Simulation summary

At the DFT-r2SCAN level, rhombohedral Bi2 Cd1 O6 Ti1 (No. 146) shows a density of 8.09 g/cm³, an energy above competing phases of 28 meV/atom and a cohesive energy of 4.63 eV/atom.

At the r2SCAN+rVV10 level, AuAsI (P-1) shows a density of 7.31 g/cm³, an energy above competing phases of 32 meV/atom and a cohesive energy of 2.84 eV/atom.

At the r2SCAN+D4 level, NiAs-type zirconium monotelluride (No. 194) shows a density of 7.60 g/cm³ and a states at Fermi level of 0.368 per eV per atom.

At the r2SCAN+rVV10 level, monoclinic Cu2 Se2 Sn1 Te2 Zn1 (No. 5) shows a density of 5.92 g/cm³, an energy above competing phases of 36 meV/atom and a cohesive energy of 3.32 eV/atom.

According to DFT (LDA), orthorhombic Al6 Tc1 (No. 63) has a density of 3.96 g/cm³, an energy above competing phases of 8 meV/atom and a states at Fermi level of 0.23 per eV per atom. As measured, Al6 Tc1 (Cmcm) has a density of 3.83 g/cm³ (X-ray).

At the DFT-r2SCAN level, 1:2 ordered perovskite barium magnesium niobium oxide shows a density of 6.19 g/cm³, an energy above competing phases of -57 meV/atom and a cohesive energy of 6.28 eV/atom. In the lab, Ba3MgNb2O9 (P-3m1) shows a density of 6.211 g/cm³ (perovskite, theoretical density from lattice constants).

According to DFT-r2SCAN, orthorhombic Ga3 Ge1 Zr4 (No. 44) has a density of 7.04 g/cm³, an energy above competing phases of 1 meV/atom, a cohesive energy of 5.18 eV/atom and a states at Fermi level of 0.49 per eV per atom.

At the r2SCAN+rVV10 level, orthorhombic zirconium(IV) pyrophosphate (No. 58) shows a density of 2.82 g/cm³, an energy above competing phases of 26 meV/atom and a cohesive energy of 6.14 eV/atom. Experimentally, ZrP2O7 (cubic, Pa-3) has a density of 3.135 g/cm³.

According to r2SCAN+rVV10, tetragonal Sb1 Sc5 Zn2 (No. 140) has a density of 4.73 g/cm³, an energy above competing phases of 15 meV/atom, a cohesive energy of 3.94 eV/atom and a states at Fermi level of 0.70 per eV per atom.

According to DFT-r2SCAN, hexagonal tantalum monosulfide (No. 187) has a density of 11.53 g/cm³, an energy above competing phases of 247 meV/atom, a cohesive energy of 6.26 eV/atom and a states at Fermi level of 0.58 per eV per atom. Experiment gives TaS (phase not stated) a density of 9.2 g/cm³.

According to DFT-r2SCAN, orthorhombic Ge1 Ti1 (No. 62) (no spin) has a density of 6.28 g/cm³, a cohesive energy of 4.91 eV/atom and a states at Fermi level of 0.218 per eV per atom. Measurements on Ge1 Ti1 (orthorhombic, Pmm2) find a density of 5.86 g/cm³.

At the DFT (LDA) level, rock-salt hafnium(III) nitride shows a density of 14.34 g/cm³, an energy above competing phases of 16 meV/atom and a states at Fermi level of 0.29 per eV per atom. As measured, it has a density of 14 g/cm³.

At the DFT-PBEsol level, B1 magnesium monosulfide shows a density of 2.69 g/cm³ and an energy above competing phases of -748 meV/atom. In experiments on it, the density is 2.68 g/cm³ (cubic, 298 K).

At the r2SCAN+rVV10 level, orthorhombic Ag2 Cd1 Se2 Sn1 Te2 (No. 42) shows a density of 5.89 g/cm³, an energy above competing phases of 49 meV/atom, a cohesive energy of 2.98 eV/atom and a states at Fermi level of 0.00 per eV per atom.

According to r2SCAN+rVV10, tetragonal In1 Nd5 Te4 (No. 87) has a density of 6.96 g/cm³, an energy above competing phases of -3 meV/atom and a states at Fermi level of 0.39 per eV per atom.

At the DFT-r2SCAN level, monoclinic Co3 Pd7 (No. 12) shows a density of 10.87 g/cm³, an energy above competing phases of 32 meV/atom, a cohesive energy of 4.28 eV/atom and a states at Fermi level of 0.66 per eV per atom.